La$_{3}$CoSn$_{7}$ [Amm2, no. 38] by r²SCAN => mean net atomic charge of La from Bader analysis 1.38 e, mean net atomic charge of Co from Bader analysis -0.59 e, mean net atomic charge of Sn from Bader analysis -0.50 e
Tl$_{2}$SrMgCl$_{6}$ [R$\bar{3}$, no. 148] by r2SCAN+rVV10 => mean net atomic charge of Tl from Bader analysis 0.77 e, mean net atomic charge of Sr from Bader analysis 1.62 e, mean net atomic charge of Mg from Bader analysis 1.75 e, mean net atomic charge of Cl from Bader analysis -0.82 e
PrCrB$_{4}$ [Pbam, no. 55] by r²SCAN => mean net atomic charge of Pr from Bader analysis 1.60 e, mean net atomic charge of Cr from Bader analysis 0.91 e, mean net atomic charge of B from Bader analysis -0.63 e
Ti4CuInC2 [P-6m2] by r²SCAN => mean net atomic charge of Ti from Bader analysis 1.49 e, mean net atomic charge of Cu from Bader analysis -0.99 e, mean net atomic charge of In from Bader analysis -0.83 e, mean net atomic charge of C from Bader analysis -2.08 e
PtBe$_{12}$ [I4/mmm, no. 139] by r²SCAN => mean net atomic charge of Pt from Bader analysis -2.27 e, mean net atomic charge of Be from Bader analysis 1.27 e
GeV$_{4}$Te$_{8}$ [F$\bar{4}$3m, no. 216] by r2SCAN+rVV10 => mean net atomic charge of Ge from Bader analysis 0.35 e, mean net atomic charge of V from Bader analysis 1.14 e, mean net atomic charge of Te from Bader analysis -0.61 e
Fe$_{2}$MoSi [P4/mmm, no. 123] by r²SCAN => mean net atomic charge of Fe from Bader analysis -0.08 e, mean net atomic charge of Mo from Bader analysis 0.30 e, mean net atomic charge of Si from Bader analysis -0.14 e
Ni$_{2}$Ta$_{9}$S$_{6}$ [P$\bar{6}$2m, no. 189] by r²SCAN => mean net atomic charge of Ni from Bader analysis -1.48 e, mean net atomic charge of Ta from Bader analysis 1.12 e, mean net atomic charge of S from Bader analysis -1.18 e